DFT results

formula; symmetry; system; theory; remark; result
Rb2CaZn2S4; No. 12; -; r2SCAN+D4; doubtful; directionally averaged hole effective mass (harmonic mean) 1.013 mₑ
Pb3Sn2SeTe4; Imm2; -; r2SCAN+rVV10; -; directionally averaged hole effective mass (harmonic mean) 0.070 mₑ
Sn3S4Se2; No. 12; atomically thin sheet, 1 monolayer; DFT (LDA); -; directionally averaged hole effective mass (harmonic mean) 0.385 mₑ
K3AgAu2As2; No. 12; -; LAK; -; "directionally averaged hole effective mass (harmonic mean) 0.544 mₑ; mixing energy relative to K3Au3As2 and K3Ag3As2 in the R-3m structure -10.41 meV per atom"
Ca2AuO2Br; No. 166; -; WC; doubtful; directionally averaged hole effective mass (harmonic mean) 7.227 mₑ
Li4Ta7Nb5O32; P1; -; DFT (r2SCAN); doubtful; directionally averaged hole effective mass (harmonic mean) 2.260 mₑ
K4Ag2SbBi; Amm2; -; BEEF-vdW; -; directionally averaged hole effective mass (harmonic mean) 1.398 mₑ
BaLaS2F; No. 129; -; DFT (r2SCAN); -; directionally averaged hole effective mass (harmonic mean) 1.718 mₑ
beta-indium monoselenide; -; atomically thin sheet, 2 monolayers; rev-vdW-DF2; -; directionally averaged hole effective mass (harmonic mean) 2.097 mₑ
ordered GaSe0.75S0.25; No. 12; atomically thin sheet, 3 monolayers; DFT (LDA); -; directionally averaged hole effective mass (harmonic mean) 2.776 mₑ
Cd2Zn3S4Se; No. 44; -; DFT (r2SCAN); -; directionally averaged hole effective mass (harmonic mean) 0.416 mₑ
cadmium iodide; No. 166; -; rVV10; -; directionally averaged hole effective mass (harmonic mean) 1.224 mₑ
In6AlGaSb8; No. 38; -; DFT (r2SCAN); doubtful: the gap is so narrow that the bands may be inverted; directionally averaged hole effective mass (harmonic mean) 0.044 mₑ
ThTlAuS3; No. 63; -; DFT (PBEsol); -; "directionally averaged hole effective mass (harmonic mean) 0.804 mₑ; median optical transition energy 4.321 eV"
Ga2AlAsSe3; Cm; -; r2SCAN+D3(BJ)-ATM; -; directionally averaged hole effective mass (harmonic mean) 0.738 mₑ
Cs2Rb2Na4SeS3; No. 107; -; DFT (r2SCAN); -; "directionally averaged hole effective mass (harmonic mean) 1.302 mₑ; mixing energy relative to CsRbNa2S2 and CsRbNa2Se2 in the P4mm structure 1.810 meV per atom"